Calculated properties

Q: What does RS-DDH give for Mo substituting for Al in rhombohedral LaAlO3 [R-3c] (1 in 8)?
A: The calculated gap between filled and empty levels is 3.631 eV, the net spin moment of the cell is 3 μB and the largest spin moment on one atom is 1.775 μB.

Task: estimate the DFT-HSE06 result for Ag substituting for Nb in LiNbO2 [P63/mmc] (1 in 8).
Answer: calculated gap between filled and empty levels 0.552 eV, net spin moment of the cell 2 μB and largest spin moment on one atom 0.278 μB

Task: estimate the DFT-HSE06 result for a neutral F-site vacancy (v<sub>F</sub>) in triclinic MnVP<sub>2</sub>O<sub>8</sub>F<sub>2</sub> [P-1, triclinic] (simulation box of 28 atoms).
Answer: calculated gap between filled and empty levels 1.262 eV, net spin moment of the cell 9 μB and largest spin moment on one atom 3.491 μB

Q: What does HISS give for rhombohedral BaB<sub>2</sub>VO<sub>6</sub> [R-3, rhombohedral]?
A: The calculated gap between filled and empty levels is 3.863 eV and the largest spin moment on one atom is 0.876 μB.